First-principles data

cadmium manganese bromide CdMn2Br6 (C2/m, #12), 2D sheet, 1 layer | rev-vdW-DF2 | net spin moment: 1.11 μB/atom
CoAg3Cu2 (C2/m) | OFR2 | net spin moment: 0.28 μB/atom
titanium ruthenium arsenide Ti5Ru6As, film, in (001) orientation,, about 13 Å thick (on the ordered crystal's own axes), with Mn for the outermost Ti | r²SCAN | net spin moment: 0.67 μB/atom
intermetallic Fe2Pd6Cu (001) (Fmmm, #69), 11.6 Å film | r²SCAN | net spin moment: 0.99 μB/atom
Fe2CoAl (F-43m) | PBEsol | net spin moment: 1.21 μB/atom
CoPdNi2 (P3m1), (11-20) surface, 7.7 Å film | PBEsol | net spin moment: 0.90 μB/atom
cesium lithium iron chloride Cs2LiFeCl6 (Fm-3m, #225), (110)-oriented surface, 7.1 Å film | r²SCAN (remark: not the ground state) | net spin moment: 0.50 μB/atom
AuCoF6 (P-1), sheet, 1 layer | PBEsol+SOC | net spin moment: 0.50 μB/atom
intermetallic V4Rh4Co (001) (I4/mmm, #139), 5.5 Å film | r2SCAN+rVV10 | net spin moment: 0.72 μB/atom
intermetallic Ru2CoNi (P-6m2, #187) | PBEsol | net spin moment: 0.20 μB/atom
intermetallic GdGa2 (P6/mmm, #191) | HSEsol | net spin moment: 2.42 μB/atom
hafnium manganese oxide HfMn5O6 (P-6, #174) | HSE03 (remark: not the ground state) | net spin moment: 1.93 μB/atom